r²SCAN+rVV10 run on NaTi4Te8 (space group R-3m, no. 166) finished: volume = 29.5 A^3/atom
diffusion Monte Carlo on cohesion (with LDA's fixed nodes, against r²SCAN) run on BaB4O7 (space group Pnma, no. 62) finished: ΔE_coh (DMC − DFT) = -0.04 eV/atom
r²SCAN run on La4AuIn12 (space group Im-3m, no. 229) finished: total magnetic moment per atom = 0.00 μB per atom
ab initio molecular dynamics (r²SCAN, at a learned potential's melting point) run on Ca3Pd3Ga8 (space group Immm, no. 71) finished: volume of the solid at the calculated melting point from ab initio molecular dynamics = 19.62 A^3/atom
r²SCAN+U run on LaCoO3 (space group C2/c, no. 15) finished: shear modulus of elasticity = 59 GPa
GGA-PBEsol run on Hf3Fe2Si3(010) slab (space group Cmcm, no. 63), without spin polarization finished: surface energy per unit area = 1.99 J m-2
DFT-LDA run on WO3 (space group P4/nmm, no. 129), compare: elements finished: calculated Eg (LDA) = 0.54 eV [measured: WO3 (P21/c): band gap = 2.7 eV (n-type)]
r²SCAN run on PtAg2 (space group P-3m1, no. 164) finished: volume = 16.3 A^3/atom